Computed values

Formula, Space group, Case, Functional, Contribution of {0001} to the surface area of the equilibrium crystal shape (ECS) [%]
trigonal yttrium trifluoride, "P3̄c1, trigonal", -, r2SCAN+rVV10, 27
hexagonal Al₃RbCs₂Si₃, "P6₃/mcm, hexagonal", face: (0 0 1), r2SCAN, 25
hexagonal Zn₁₅Be, "P6̄m2, hexagonal", face: (0 0 1), r2SCAN+rVV10, 39
trigonal Hg₂Ti₃B₄, "P3̄m1, trigonal", face: (0 0 1), r2SCAN+rVV10, 41